{"compound": "AgPH2S", "space_group": "P2", "method": "r²SCANh", "calculated VBM–CBM gap [eV]": 2.97}
{"compound": "LiY7Ni7TiF40", "space_group": "P1", "method": "r²SCAN+U", "E_form [eV per atom]": -3.48}
{"compound": "NaLi2CaAlSiN4", "space_group": "Pc", "method": "r2SCAN", "E_form [eV per atom]": -1.08}
{"compound": "Ti3GaAlC2", "space_group": "P3m1", "system": "(0001) slab, slab: large", "method": "r2SCAN", "ΔE_Cl* (r2SCAN) [eV]": -1.42, "r2SCAN-calculated adsorption energy E_ads for OH [eV]": -1.26, "difference in adsorption energy (Cl minus OH) at the r2SCAN level [eV]": -0.16}
{"compound": "KSbS2", "space_group": "P2_1/c", "method": "PBEsol", "density ρ [g/cm³]": 3.21, "formation energy with respect to competing phases [meV/atom]": 34, "measured": "KSbS2 (C2/c): density = 3.19 g/cm³ (direct density measurement)"}
{"compound": "Ba5SiB2N6", "space_group": "Imm2", "method": "r²SCAN+rVV10", "G [GPa]": 30, "modulus of elasticity in tension [GPa]": 78}
{"compound": "LaAl3O6", "space_group": "C2/c", "system": "(10-1) slab", "method": "r2SCAN", "surface energy per unit area [J/m^2]": 0.85}
{"compound": "KLa12Sn2MoO24", "space_group": "R-3", "method": "HSE06", "calculated VBM–CBM gap [eV]": 2.50}